Calculated properties

orthorhombic ScYO₃ (#73), Zr(Sc) defect, site 8c at 0.46 0 0.25 | hybrid DFT (HSE06) | (2-/3-) charge transition level above the VBM: 5.56 eV | (2-/3-) charge transition level below the CBM: 0.08 eV
rhombohedral Ga₄CdSb₄Se (#160), Si(Ga) defect, site 3a at 0 0 0.6 | DD-RSH-CAM | (+/0) charge transition level above the VBM: 0.91 eV | (+/0) charge transition level below the CBM: 0.00 eV
sinoite (Si₂ON₂), Tiᵢ defect | r2SCAN with HSE06 band edges | (3+/2+) charge transition level above the VBM: 0.94 eV | (3+/2+) charge transition level below the CBM: 5.67 eV | (0/-) charge transition level above the VBM: 5.09 eV | (0/-) charge transition level below the CBM: 1.52 eV
rhombohedral Bi₆O₈S (#148), V(O) defect, site 6c at 0 0 0.4 | DD-RSH-CAM (remark: further charges may be stable; The perfect crystal gains by a distortion that a defect or a carrier set off in another calculation, so it is probably unstable at 0 K, and these numbers are for the undistorted form) | (2+/0) charge transition level above the VBM: 2.77 eV | (2+/0) charge transition level below the CBM: 0.55 eV